First-principles data

According to HISS, Ga_Si near the SiO₂/Al₀.₂₅Ga₀.₇₅N polar-face interfaces (a-SiO₂, 6.0 Å from interface 1 on metal-polar Al₀.₂₅Ga₀.₇₅N(0001), site with 4 O neighbours) (remark: one site in one model; shallow levels aren't counted; includes a wider rearrangement of the stack) has a stable charge state at the VBM of Al₀.₂₅Ga₀.₇₅N of 1 e and an equilibrium charge state with EF at the conduction band edge of Al₀.₂₅Ga₀.₇₅N of -1 e.

At the r²SCAN level, Al_Si near the Si₃N₄/Al₀.₂₅Ga₀.₇₅N polar-face interfaces (a-Si₃N₄, 1.7 Å from interface 1 on metal-polar Al₀.₂₅Ga₀.₇₅N(0001), site with 4 N neighbours) (remark: one site in one model; shallow levels aren't counted) shows a stable charge state at the VBM of Al₀.₂₅Ga₀.₇₅N of 0.00 e and an equilibrium charge state with EF at the conduction band edge of Al₀.₂₅Ga₀.₇₅N of -1 e.

According to HISS, H_i near the Al₂O₃/Al₀.₂₅Ga₀.₇₅N(0001) interface (z = 4.6 Å into the a-Al₂O₃ from interface 2, Al₀.₂₅Ga₀.₇₅N N face (0001̄) against amorphous Al₂O₃, coordination 1 O (q = +1) and 1 Al (q = -1)) (remark: one site in one model; shallow levels aren't counted; its depth differs with its charge) has a stable charge state at the VBM of Al₀.₂₅Ga₀.₇₅N of 1 e and an equilibrium charge state with EF at the conduction band edge of Al₀.₂₅Ga₀.₇₅N of -1 e.